Calculated properties

NbGe2(10-10) on top of NiAl(110) was studied in r2SCAN+rVV10, where its work of separation equals 2.76 J/m², its shortest distance across equals 2.33 Å and its contact potential equals -1.09 eV. Within r2SCAN+rVV10, Mo2N(001) on top of TmAu(111) is found to have a work of separation of 2.93 J/m², a shortest distance across of 2.27 Å and a contact potential of 0.19 eV. a Ru(0001)/tetragonal zirconia-type ZrO2(001) stack was studied in r2SCAN+rVV10 (remark: this method failed a lab check: a work of adhesion's change between two substrates), where its work of separation equals 1.66 J/m², its work of adhesion (at most twice the metal's surface energy) equals 1.66 J/m² and its contact angle equals 119 degrees. Within r2SCAN+rVV10, an Al(111)/MoO2(−101) stack (remark: this method failed its lab check) is found to have a work of separation of 1.73 J/m², a work of adhesion (at most twice the metal's surface energy) of 1.73 J/m² and a contact angle of 47 degrees. Within r2SCAN+rVV10, R-3 CrBr3(0001) on P63/mmc BN(0001) is found to have a work of separation of 0.27 J/m², a shortest distance across of 3.46 Å and an interface dipole of 0.17 eV. Within r2SCAN+rVV10, a Re(0001)/TiSi-ended Ti5Si3(0001) stack (remark: this method failed its lab check) is found to have a work of separation of 5.00 J/m², a work of adhesion (at most twice the metal's surface energy) of 5.00 J/m² and a contact angle of 56 degrees. Ir(001) on In2O3(11−20) (corundum structure) was studied in r2SCAN+rVV10 (remark: this method failed a lab check: a work of adhesion's change between two substrates), where its work of separation equals 2.20 J/m², its work of adhesion (at most twice the metal's surface energy) equals 2.20 J/m² and its contact angle equals 112 degrees. an Au(111)/VC(001) stack was studied in r2SCAN+rVV10, where its work of separation equals 1.68 J/m², its work of adhesion (at most twice the metal's surface energy) equals 1.68 J/m², its contact angle equals 68 degrees and its spacing equals 2.41 Å. Within r2SCAN+rVV10, ZnAs(010) on top of LaGaO3(100) is found to have a work of separation of 1.15 J/m², a shortest distance across of 1.95 Å and an interface dipole of 0.75 eV. Within r2SCAN+rVV10, R-3m Ti8C5(0001) on Cmcm InBr(010) (remark: this method failed a lab check: work of separation) is found to have a work of separation of 2.36 J/m². Within r2SCAN+rVV10, Li3TaO4(001) on top of cubic CdS(100) is found to have a work of separation of 0.77 J/m², a shortest distance across of 2.21 Å and an interface dipole of 0.21 eV. Within r2SCAN+rVV10, AgInSe2(110) on top of CdSnAs2(110) is found to have a work of separation of 1.13 J/m², a shortest distance across of 2.54 Å and an interface dipole of 0.29 eV. Within r2SCAN+rVV10, SrAg5(0001) on top of trigonal La2O3(0001) (remark: this method failed a lab check: work of separation) is found to have a work of separation of 0.75 J/m². Within r2SCAN+rVV10, HfRu(110) on top of MgWO4(010) (remark: this method failed a lab check: work of separation) is found to have a work of separation of 1.40 J/m². Sb(0001) on Ta2Si(101) (CuAl2 structure) was studied in r2SCAN+rVV10, where its work of separation equals 2.00 J/m², its work of adhesion (at most twice the metal's surface energy) equals 0.60 J/m², its contact angle equals 0 degrees and its spacing equals 1.56 Å. Within r2SCAN+rVV10, hexagonal C(0001) on top of CaPtF6(01-12) (remark: this method failed a lab check: work of separation) is found to have a work of separation of 0.20 J/m².